Within HSE06, KTl2(CO3)Cl (P63/mmc) is found to have a theoretical lowest direct bandgap of 3.81 eV.